First-principles data

* HfTiInC (space group P-3m1): r2SCAN imaginary dielectric function ε_2 (interband only) at 0.5 eV 22, imaginary dielectric function ε_2 (interband only) at 0.75 eV 29, imaginary dielectric function ε_2 (interband only) at 1 eV 26, imaginary dielectric function ε_2 (interband only) at 1.25 eV 18, imaginary dielectric function ε_2 (interband only) at 1.5 eV 21, imaginary dielectric function ε_2 (interband only) at 2 eV 20
* Sr2RhGa7 (space group P-4m2): r2SCAN imaginary dielectric function ε_2 (interband only) at 0.5 eV 64, imaginary dielectric function ε_2 (interband only) at 0.75 eV 38, imaginary dielectric function ε_2 (interband only) at 1 eV 22, imaginary dielectric function ε_2 (interband only) at 1.25 eV 16, imaginary dielectric function ε_2 (interband only) at 1.5 eV 16, imaginary dielectric function ε_2 (interband only) at 2 eV 26
* ScZnGe (space group P63/mmc, no. 194): r2SCAN imaginary dielectric function ε_2 (interband only) at 0.5 eV 8.1, imaginary dielectric function ε_2 (interband only) at 0.75 eV 17, imaginary dielectric function ε_2 (interband only) at 1 eV 28, imaginary dielectric function ε_2 (interband only) at 1.25 eV 29, imaginary dielectric function ε_2 (interband only) at 1.5 eV 34, imaginary dielectric function ε_2 (interband only) at 2 eV 23
* Rh4AuIn5 (space group P4/mmm): r2SCAN imaginary dielectric function ε_2 (interband only) at 3 eV 10, imaginary dielectric function ε_2 (interband only) at 5 eV 9.9
* Y3ScSb4 (space group Cmmm, no. 65): r²SCAN+rVV10 imaginary dielectric function ε_2 (interband only) at 0.5 eV 3.1, imaginary dielectric function ε_2 (interband only) at 0.75 eV 0.68, imaginary dielectric function ε_2 (interband only) at 1 eV 11, imaginary dielectric function ε_2 (interband only) at 1.25 eV 16, imaginary dielectric function ε_2 (interband only) at 1.5 eV 15, imaginary dielectric function ε_2 (interband only) at 2 eV 13
* Rh2Zn (space group C2/m): r2SCAN imaginary dielectric function ε_2 (interband only) at 3 eV 15, imaginary dielectric function ε_2 (interband only) at 5 eV 6.4
* Mg2Au3Al2 (space group C2/m, no. 12): r2SCAN imaginary dielectric function ε_2 (interband only) at 0.5 eV 77, imaginary dielectric function ε_2 (interband only) at 0.75 eV 51, imaginary dielectric function ε_2 (interband only) at 1 eV 32, imaginary dielectric function ε_2 (interband only) at 1.25 eV 25, imaginary dielectric function ε_2 (interband only) at 1.5 eV 19, imaginary dielectric function ε_2 (interband only) at 2 eV 15
* Nb2Fe3Cu (space group P63/mmc, no. 194): r2SCAN imaginary dielectric function ε_2 (interband only) at 0.5 eV 111, imaginary dielectric function ε_2 (interband only) at 0.75 eV 81, imaginary dielectric function ε_2 (interband only) at 1 eV 60, imaginary dielectric function ε_2 (interband only) at 1.25 eV 46, imaginary dielectric function ε_2 (interband only) at 1.5 eV 38, imaginary dielectric function ε_2 (interband only) at 2 eV 30
* Mg6Rh2Pt (space group P42/mnm, no. 136): r2SCAN imaginary dielectric function ε_2 (interband only) at 0.5 eV 97, imaginary dielectric function ε_2 (interband only) at 0.75 eV 52, imaginary dielectric function ε_2 (interband only) at 1 eV 29, imaginary dielectric function ε_2 (interband only) at 1.25 eV 20, imaginary dielectric function ε_2 (interband only) at 1.5 eV 14, imaginary dielectric function ε_2 (interband only) at 2 eV 13
* SrAu2In5 (space group Immm, no. 71): r2SCAN imaginary dielectric function ε_2 (interband only) at 0.5 eV 55, imaginary dielectric function ε_2 (interband only) at 0.75 eV 61, imaginary dielectric function ε_2 (interband only) at 1 eV 52, imaginary dielectric function ε_2 (interband only) at 1.25 eV 44, imaginary dielectric function ε_2 (interband only) at 1.5 eV 44, imaginary dielectric function ε_2 (interband only) at 2 eV 27
* Ni5Pt (space group P-62m, no. 189): r2SCAN imaginary dielectric function ε_2 (interband only) at 3 eV 11, imaginary dielectric function ε_2 (interband only) at 5 eV 5.7
* MoRhPt2 (space group Pmm2): r2SCAN imaginary dielectric function ε_2 (interband only) at 3 eV 23, imaginary dielectric function ε_2 (interband only) at 5 eV 6.6
* Ca2YCu2Al7 (space group R-3m, no. 166): r2SCAN imaginary dielectric function ε_2 (interband only) at 0.5 eV 88, imaginary dielectric function ε_2 (interband only) at 0.75 eV 44, imaginary dielectric function ε_2 (interband only) at 1 eV 31, imaginary dielectric function ε_2 (interband only) at 1.25 eV 31, imaginary dielectric function ε_2 (interband only) at 1.5 eV 27, imaginary dielectric function ε_2 (interband only) at 2 eV 24
* La2Ir4GaSi3 (space group P-4m2, no. 115): r2SCAN imaginary dielectric function ε_2 (interband only) at 0.5 eV 44, imaginary dielectric function ε_2 (interband only) at 0.75 eV 32, imaginary dielectric function ε_2 (interband only) at 1 eV 30, imaginary dielectric function ε_2 (interband only) at 1.25 eV 22, imaginary dielectric function ε_2 (interband only) at 1.5 eV 27, imaginary dielectric function ε_2 (interband only) at 2 eV 15
* La2NiGaSi2 (space group Imm2, no. 44): r2SCAN imaginary dielectric function ε_2 (interband only) at 0.5 eV 35, imaginary dielectric function ε_2 (interband only) at 0.75 eV 35, imaginary dielectric function ε_2 (interband only) at 1 eV 27, imaginary dielectric function ε_2 (interband only) at 1.25 eV 19, imaginary dielectric function ε_2 (interband only) at 1.5 eV 15, imaginary dielectric function ε_2 (interband only) at 2 eV 17
* CaRh4P3 (space group P4/mmm, no. 123): r2SCAN imaginary dielectric function ε_2 (interband only) at 0.5 eV 26, imaginary dielectric function ε_2 (interband only) at 0.75 eV 28, imaginary dielectric function ε_2 (interband only) at 1 eV 31, imaginary dielectric function ε_2 (interband only) at 1.25 eV 34, imaginary dielectric function ε_2 (interband only) at 1.5 eV 28, imaginary dielectric function ε_2 (interband only) at 2 eV 20